Computed values

Crystal & Symmetry & Method & Remark & Enthalpy of formation [eV/atom] & expt. \\
\hline
orthorhombic AgScSe$_{2}$ & #19 & vdW-DF-cx & doubtful: it includes the strain energy of another functional's geometry & -1.13 & - \\
tetragonal Cd$_{3}$MgPd$_{18}$Ta$_{2}$ & #107 & MACE-MPA-0 (machine-learned potential) & - & -0.41 & - \\
monoclinic PtS$_{10}$Sn$_{4}$ & #12 & r2SCAN+D3(BJ) & - & -0.58 & - \\
monoclinic Au$_{4}$Ba$_{3}$CdMg$_{3}$ & #8 & r²SCAN & - & -0.63 & - \\
rhombohedral Cd$_{2}$In$_{2}$O$_{5}$ & #160 & LDA & doubtful: it includes the strain energy of another functional's geometry & -1.44 & - \\
Cs2SiH6 & Fm-3m & LDA & doubtful: it includes the strain energy of another functional's geometry & -0.34 & - \\
orthorhombic EuGeSiZn$_{2}$ & #63 & mBEEF & doubtful: it includes the strain energy of another functional's geometry & -0.35 & - \\
tetragonal As$_{4}$Au$_{4}$Bi$_{3}$Pd$_{4}$SbSr$_{4}$ & #107 & HSE06 & - & -0.64 & - \\
orthorhombic BiC$_{2}$Pb$_{3}$Sc$_{8}$ & #38 & PET-OMat-S (machine-learned potential) & - & -0.66 & - \\
orthorhombic Al$_{2}$SSe$_{2}$ & #44 & LDA & doubtful: it includes the strain energy of another functional's geometry & -0.91 & - \\
monoclinic HgSe$_{3}$Zn$_{2}$ & #9 & OFR2 & doubtful: it includes the strain energy of another functional's geometry & -0.56 & - \\
Y3NiSn5 & P-62m & r2SCAN+rVV10 & - & -0.62 & - \\
orthorhombic BNi$_{3}$ & #63 & r²SCAN & - & -0.21 & BNi3 (orthorhombic, Pnma): formation enthalpy = -88.9 kJ/mol, or -0.23 eV/atom (298 K) \\
orthorhombic AgLa$_{2}$Mg$_{4}$Pt & #38 & PET-OMat-S (machine-learned potential) & - & -0.47 & - \\
orthorhombic MoNbW$_{4}$ & #38 & HSE06 & doubtful: it includes the strain energy of another functional's geometry & -0.06 & - \\
tetragonal SZr & #129 & HSE06 & doubtful: it includes the strain energy of another functional's geometry & -1.62 & - \\